Computed values

* CoSi2 on Si, type B, 1/3 B in plane 0, doped to 2.05 × 10²⁰ cm⁻³: LDA work of separation 3.35 J/m², Fermi level's depth in the slab's own bands 0.00 eV, log10 of the n-type contact resistivity -8.62 Ω cm², log10 of the p-type contact resistivity -9.01 Ω cm²
* TiC metal gate on 1.8 nm HfO2 over 0.7 nm SiO2 (cap plane: 1 Si, oxygen plane: 2 N, contact plane: 4 Hf): DFT-PBEsol work of separation 7.10 J/m²